## Ti2ReHg (Fm-3m), spin-orbit: if heavy
the Boltzmann equation for a metal (r2SCAN, scaled by Ziman's formula, with PBEsol's spin-orbit correction) results
Ziman resistivity ρ$_e$-ph at T = 77 K (r²SCAN plus SOC correction, if any): 4.88 micro-ohm cm

## cubic Cs1 Hg3 Pt1 (Pm$\bar{3}$m, no. 221)
the Boltzmann equation for a metal (r2SCAN, scaled by Ziman's formula, with PBEsol's spin-orbit correction) results
Ziman resistivity ρ$_e$-ph at T = 77 K (r²SCAN plus SOC correction, if any): 5.35 micro-ohm cm

## PbSc4Te3 (I4/mmm)
the Boltzmann equation for a metal (r2SCAN, scaled by Ziman's formula, with PBEsol's spin-orbit correction) results
Ziman resistivity ρ$_e$-ph at T = 77 K (r²SCAN plus SOC correction, if any): 6.27 micro-ohm cm

## W3B2 (P4/mbm)
the Boltzmann equation for a metal (r2SCAN, scaled by Ziman's formula, with PBEsol's spin-orbit correction) results
Ziman resistivity ρ$_e$-ph at T = 77 K (r²SCAN plus SOC correction, if any): 3.58 micro-ohm cm

## hexagonal ordered Hf$_{0.125}$Zr$_{0.875}$ (P$\bar{6}$m2, no. 187), spin-orbit: if heavy
the Boltzmann equation for a metal (r2SCAN, scaled by Ziman's formula, with PBEsol's spin-orbit correction) results
Ziman resistivity ρ$_e$-ph at T = 77 K (r²SCAN plus SOC correction, if any): 8.26 micro-ohm cm

## tetragonal In2 Pd8 Sb1 (P4/mmm, no. 123)
the Boltzmann equation for a metal (r2SCAN, scaled by Ziman's formula, with PBEsol's spin-orbit correction) results
Ziman resistivity ρ$_e$-ph at T = 77 K (r²SCAN plus SOC correction, if any): 2.04 micro-ohm cm

## rhombohedral Ir1 Ta8 (R$\bar{3}$, no. 148), spin-orbit: if heavy
the Boltzmann equation for a metal (r2SCAN, scaled by Ziman's formula, with PBEsol's spin-orbit correction) results
Ziman resistivity ρ$_e$-ph at T = 77 K (r²SCAN plus SOC correction, if any): 4.02 micro-ohm cm

## orthorhombic ordered Hf$_{0.5}$Ti$_{0.5}$Ge$_2$ (Amm2, no. 38)
the Boltzmann equation for a metal (r2SCAN, scaled by Ziman's formula, with PBEsol's spin-orbit correction) results
Ziman resistivity ρ$_e$-ph at T = 77 K (r²SCAN plus SOC correction, if any): 4.95 micro-ohm cm

## tetragonal Pt1 Tl2 (I4/mcm, no. 140)
the Boltzmann equation for a metal (r2SCAN, scaled by Ziman's formula, with PBEsol's spin-orbit correction) results
Ziman resistivity ρ$_e$-ph at T = 77 K (r²SCAN plus SOC correction, if any): 13.11 micro-ohm cm

## cubic Ru1 Ta4 W3 (Im$\bar{3}$m, no. 229), spin-orbit: if heavy
the Boltzmann equation for a metal (r2SCAN, scaled by Ziman's formula, with PBEsol's spin-orbit correction) results
Ziman resistivity ρ$_e$-ph at T = 77 K (r²SCAN plus SOC correction, if any): 0.89 micro-ohm cm

## tetragonal Ga3 Pt1 Y1 (I4mm, no. 107)
the Boltzmann equation for a metal (r2SCAN, scaled by Ziman's formula, with PBEsol's spin-orbit correction) results
Ziman resistivity ρ$_e$-ph at T = 77 K (r²SCAN plus SOC correction, if any): 5.93 micro-ohm cm

## orthorhombic B2 Co1 Re1 W1 (Imm2, no. 44), spin-orbit: if heavy
the Boltzmann equation for a metal (r2SCAN, scaled by Ziman's formula, with PBEsol's spin-orbit correction) results
Ziman resistivity ρ$_e$-ph at T = 77 K (r²SCAN plus SOC correction, if any): 4.49 micro-ohm cm

## monoclinic Hf5 N2 Zr2 (C2/m, no. 12)
the Boltzmann equation for a metal (r2SCAN, scaled by Ziman's formula, with PBEsol's spin-orbit correction) results
Ziman resistivity ρ$_e$-ph at T = 77 K (r²SCAN plus SOC correction, if any): 26.93 micro-ohm cm

## monoclinic Ca1 Os1 Si2 (P2$_1$/m, no. 11)
the Boltzmann equation for a metal (r2SCAN, scaled by Ziman's formula, with PBEsol's spin-orbit correction) results
Ziman resistivity ρ$_e$-ph at T = 77 K (r²SCAN plus SOC correction, if any): 5.46 micro-ohm cm

## trigonal Sn$_2$Se$_3$ (tin sesquiselenide) (P$\bar{3}$m1, no. 164)
the Boltzmann equation for a metal (r2SCAN, scaled by Ziman's formula, with PBEsol's spin-orbit correction) results
Ziman resistivity ρ$_e$-ph at T = 77 K (r²SCAN plus SOC correction, if any): 27.13 micro-ohm cm

## tetragonal Ir1 Zr4 (I4/m, no. 87)
the Boltzmann equation for a metal (r2SCAN, scaled by Ziman's formula, with PBEsol's spin-orbit correction) results
Ziman resistivity ρ$_e$-ph at T = 77 K (r²SCAN plus SOC correction, if any): 12.49 micro-ohm cm